Computed values

As on Si's site next to B on C's site in 4H-SiC in P63mc (4H polytype, charge +1, spin 1/2, on the quasi-cubic site of C and the quasi-cubic site of Si, about C1 symmetry, nucleus: Si with 3 C at 1.87 to 1.90 Å and 1 B at 2.00 Å, 2.0 Å from the atom with the most spin) was studied in HSE (remark: probably depends on the cell's size), where its net spin on the atom (in its Voronoi cell) equals 0.071 electrons, its net s spin on the atom (in its PAW sphere) equals 0.001 electrons, its net p spin on the atom (in its PAW sphere) equals 0.041 electrons and its net d spin on the atom (in its PAW sphere) equals 0.013 electrons.
Within ωB97M-V/SMD//B3LYP-D4, the O–O-preserving pathway for Hf–N cleavage by H2O2(aq) in a Hf(OH)3-NHHf(OH)3 cluster representing the oxidized surface of hafnium nitride (extra explicit waters: 3, etchant: 1 M, path: new group binds to the metal first) (remark: this method missed its lab check; the change with temperature is unreliable; the metal has fewer neighbors than in many solids, so may react far more easily than its film; the metal may hold too few waters; ωB97M-V's barriers on metals are below measured ones; forms with a further bridge, which can be much lower, were left out) is found to have a Gibbs energy barrier at 80 °C (largest rise from the reactants or any minimum reached first) of 68.9 kJ/mol and a log10 of the Eyring rate per bond in s⁻¹ (80 °C, 1 mol/L of etchant) of 2.7.
Within harmonic transition-state theory on RPBE//rev-vdW-DF2, RuF5* dissociation into RuF4* and F* on Al-terminated RuAl(100) with 22.3 preadsorbed Ru atoms per nm² (lateral cell area: 1.07 nm²) (remark: the layer has a lower arrangement that the search missed; counts from the reactant's rearranged layer; the layer is metastable; may be too fast, as any rise to the separated fragments isn't counted; further bonds break past the saddle) is found to have a log10 of the reaction probability per collision from the gas (300 °C) of 0.0.
Within r2SCAN on r2SCAN+rVV10 geometries, a surface O atom (bonded to H and Ta, and to Al of the adsorbate; 0.8 Å below the adsorbate-free surface's top heavy atom; one of 2 alike) beside the adsorbed product of the step O-H* + AlCl3 → O-AlCl2* + HCl on amorphous Ta2O5 with 4.7 OH per nm² (coverage 0.79 per nm²) (remark: one small patch, and a learned potential made the glass; the surface is metastable, as it has a lower form; the product may have lower forms) is found to have a Bader charge of O (ground state) of -1.37 e, a Bader charge of O (with the core hole, counting its charge) of -0.99 e and a range of the initial-state O 1s shifts over the like atoms (highest less lowest) of 0.19 eV.
A Si-for-Hf substitution paired with an Y-for-Hf substitution in ferroelectric orthorhombic hafnium oxide (charge 0, spin 1/2, about C1 symmetry, nucleus: Hf with 7 O at 2.03 to 2.37 Å, 2.05 Å from the atom with the most spin) was studied in HSE (remark: a lower, rearranged state exists; the electron may be partly the host's own; the isotropic part lacks core polarization), where its principal ¹⁷⁷Hf hyperfine value (smallest in size) equals -14.5 MHz, its principal ¹⁷⁷Hf hyperfine value (middle in size) equals -15.4 MHz and its principal ¹⁷⁷Hf hyperfine value (largest in size) equals -16.5 MHz.
The recoil ejection of Cl from the surface of initially clean Al(111) with 3.6 Cl atoms added per nm² (topmost Cl, bonded to 1 surface Al atom, initial velocity along the outward normal, 0.83 nm² supercell, T = 0 K) was studied in r²SCAN (remark: this method missed its lab check on differences between elements' cohesive energies), where its frozen-atom removal energy (to take neutral Cl far away with every atom frozen) equals 4.58 eV.
Within HSE06-D3(BJ)//r2SCAN+rVV10, the etch reaction CaO(s) + 2 HCl(g) + 2 CO(g) → CaCl2(CO)2(g) + H2O(g) of CaO (bulk) in Fm-3m (remark: only r2SCAN+rVV10 has a lab check's verdict) is found to have an overall reaction energy per atom removed of 0.26 eV.
polar orthorhombic (Pca21) HfO2 with Sc on 9.38% of the cation sites and V on 9.38% of the cation sites (stress-free, one quasi-random Hf26Sc3V3O64 cell, uniform polarization reversal with oxygen crossing the cation planes, through Pbcm) was studied in LDA (remark: the same calculation in r2SCAN+rVV10 missed its lab check; real films switch at far lower fields), where its intrinsic coercive field from the path's steepest slope (forward) equals 15.0 MV/cm and its intrinsic coercive field from the path's steepest slope (backward) equals 11.0 MV/cm.
The etch step (*Ge)GeCl3 + *Si-Cl → *Ge-*Si + GeCl4(g), where the two that stay were already bonded before the step (GeCl4 leaving, with a neighbour's Cl; once the site has reacted with 2 HCl) on (2×1)-reconstructed Si0.5Ge0.5(100) surface with each dimer atom terminated by one chlorine atom (Ge site with initial bond lengths Ge–Cl 2.15, 2.15, 2.16 Å and Ge–Ge 2.49 Å, 2.49 Å bond cleaved, 1.22 nm² cell) was studied in HSE06-D3(BJ)//r2SCAN+rVV10 with a ωB97M-V cluster correction (remark: r2SCAN+rVV10 missed its lab check on barriers; includes the strain of a crowded layer; its electronic state is in doubt; one random arrangement of the alloy), where its activation barrier equals 2.03 eV.
the reaction Ti(CH3)* + H* → Ti* + CH4* on Si/Ti-terminated C54-TiSi2(131) (axes a < b < c) was studied in rev-vdW-DF2 (remark: the saddle is only one stage's, and another may be higher; DFT didn't follow the whole path), where its Ti-C distance in the transition state (breaking bond) equals 2.11 Å, its C-H distance in the transition state (forming bond) equals 1.58 Å, its magnitude of the transition state's imaginary frequency (rigid slab) equals 1031 cm-1, its net Bader charge on the adsorbate in the transition state equals 0.65 e and its zero-point correction to the forward barrier equals -0.02 eV.
Within r²SCAN, an In atom (bonded to 5 O; 2.91 Å from the defect) at an O vacancy holding one H (charge -1; as H on metal; the missing O was bonded to 3 In; nearest metals In at 1.7 Å, In at 1.8 Å, In at 2.2 Å, Zn at 3.1 Å and In at 3.2 Å) in InGaZnO4 with an amorphous structure (remark: such values missed their lab check, which had only other elements; a learned potential made the glass; it may ionize in a larger cell; metals trap two of the electrons, and in HSE06 such forms are almost never as stable as charge +1) is found to have a quadrupole coupling C_Q of ¹¹⁵In of -227 MHz and a field-gradient asymmetry η of 0.82.
Within RPBE//r2SCAN+rVV10, a neutral B atom on Ga's site in clean GaP(110) surface (lateral cell area of 1.25 nm²) (remark: r2SCAN+rVV10 missed its lab check) is found to have a segregation energy from the sixth atomic layer to the top atomic layer (negative if favourable) of -0.06 eV, a segregation energy from the sixth atomic layer to the second atomic layer (negative if favourable) of -0.09 eV, a segregation energy from the sixth atomic layer to the third atomic layer (negative if favourable) of -0.08 eV and a segregation energy from the sixth atomic layer to the fourth atomic layer (negative if favourable) of -0.02 eV.
Within RPBE on r2SCAN geometries, an Os-for-Rh substitution in cubic rhodium aluminide in Pm-3m (chemical potentials bounded by the elemental phases or spontaneous vacancy formation, competing compounds not considered) (remark: not checked against measurements) is found to have a solution energy (Rh-rich, Os from bulk Os) of 0.77 eV and a solution energy (Al-rich, Os from bulk Os) of -0.81 eV.
Within HSE06 on r2SCAN geometries, an O atom (bonded to 2 In and 1 Ga at 1.81 to 2.12 Å) in In-Ga-O in the amorphous phase (In:Ga at. ratio 2:1) (defect-free quenched configuration #3) (remark: such values missed their lab check; a learned potential made the glass) is found to have a quadrupole coupling C_Q of ¹⁷O of 5.63 MHz.
Re on B's site in Al7BN8 in Cm (an ordered alloy) was studied in r²SCAN, where its distance from the Re atom to its nearest neighbour, N (charge +1) equals 1.93 Å, its displacement of the Re atom from the lattice site (charge +1) equals 0.36 Å, its distance from the Re atom to its nearest neighbour, N (charge 0) equals 2.03 Å, its displacement of the Re atom from the lattice site (charge 0) equals 0.44 Å, its distance from the Re atom to its nearest neighbour, N (charge -2) equals 2.21 Å and its displacement of the Re atom from the lattice site (charge -2) equals 0.53 Å.
anatase TiO2 with 2 Y for Ti and 1 W for Ti in 16 formula units (lowest arrangement found, stress-free, space group P1, the ideal anatase cell's axes a ≤ b) was studied in GGA-PBEsol (remark: not checked against measurements), where its lattice constant a equals 3.772 Å, its lattice constant b equals 3.841 Å, its lattice constant c equals 10.030 Å, its volume per formula unit equals 36.32 Å³ and its largest deviation of a cell angle from 90° equals 0.2 degrees.
Within LAK on r2SCAN geometries, a Ga atom (bonded to 4 O; 3.62 Å from the defect) at an O vacancy holding one H (charge -1; as H on metal; the missing O was bonded to 4 Ga; nearest metals Ga at 1.4 Å, Ga at 1.8 Å, Ga at 2.3 Å, Ga at 2.5 Å and Ga at 3.3 Å) in In-Ga-O in the amorphous phase (In:Ga at. ratio 1:5) (remark: such values missed their lab check; a learned potential made the glass; it may ionize in a larger cell; metals trap two of the electrons, and in HSE06 such forms are almost never as stable as charge +1) is found to have a quadrupole coupling C_Q of ⁷¹Ga of -21.3 MHz.
Within RPBE//r2SCAN+rVV10, the reaction HI(g) → I(surface) + 1/2 H2(g) on I/ZrN(100) with 4.8 I atoms nm⁻² adsorbed on the originally clean surface (A = 0.84 nm² per surface cell) (remark: not checked against measurements) is found to have a mean reaction energy (from zero up to this coverage) of -1.70 eV.
An O atom (bonded to 2 Zr at 1.99 to 2.18 Å and 1 La at 2.19 Å; bonded to the added La; 2.6 Å into the monoclinic ZrO2(010) from the electrode's outer plane) at La on Ti's site (0.6 Å outside the electrode's outer plane) in a stack of monoclinic ZrO2(010) between TiN(001) electrodes with 5.5 more O per nm² was studied in LAK ΔSCF on r2SCAN geometries (remark: atoms' shifts narrowly missed their lab check; one small model of the interface), where its core-level O 1s binding-energy shift (relative to the same atom without the defect) equals -0.01 eV.
Within DD-PBE0 on HSE06 geometries, an Y-for-Al substitution paired with an Y-for-Al substitution in wurtzite aluminum nitride in P63mc (charge -1, spin 1/2, about Cs symmetry, nucleus: Al with 4 N at 1.87 to 1.90 Å, 5.33 Å from the atom with the most spin) is found to have a quadrupole coupling eQVzz/h of ²⁷Al of 2.41 MHz and a net spin on the atom (in its Voronoi cell) of 0.009 electrons.
A Hg-for-Si substitution in alpha-quartz silica in P3221 (charge +1, spin 3/2, about C1 symmetry, nucleus: O with 1 Si at 1.67 Å, with the most spin, mean of 2 alike) was studied in HSE (remark: a lower, rearranged state exists; the ground state is unsure), where its net p spin on the atom (in its PAW sphere) equals 0.710 electrons.
An ordered monolayer of the phosphonic acid C6H7O3P (R-PO(OH)2 → RPO3H* + ½ H2, R = phenyl) on bare Ir(111) (5.24 molecules per nm², 2 per cell) was studied in rev-vdW-DF2 (remark: this kind of calculation missed its lab check; such tilts were far too large), where its mean tilt of the tails from the surface normal equals 7.5 degrees.
Within r2SCAN+rVV10, an MFM capacitor of tetragonal (P4mm) PbZr0.5Ti0.5O3 (001) with its Co-terminated CoAl(001) top and bottom electrodes shorted (17 cation planes thick, ending in (Zr,Ti)O2, ordered alloy, CsCl-type CoAl strained to fit the film, abrupt single-domain model, at the interface that the polarization points toward) (remark: not checked against measurements) is found to have an areal density of contacts from the film's O to the electrode's Co of 12.6 per nm², a shortest length of contacts from the film's O to the electrode's Co of 1.97 Å, a mean length of contacts from the film's O to the electrode's Co of 1.97 Å, an areal density of contacts from the film's Ti to the electrode's Co of 12.6 per nm², a shortest length of contacts from the film's Ti to the electrode's Co of 2.58 Å and a mean length of contacts from the film's Ti to the electrode's Co of 2.58 Å.
Within r2SCAN+rVV10, a Ba-for-Al substitution in tetragonal ordered AlSb0.5As0.5 in P-4m2 (atomically ordered alloy) is found to have a Bader charge of the Ba atom (defect charge +1) of 1.29 e, a Bader charge of the Ba atom (defect charge 0) of 1.28 e and a Bader charge of the Ba atom (defect charge -1) of 1.27 e.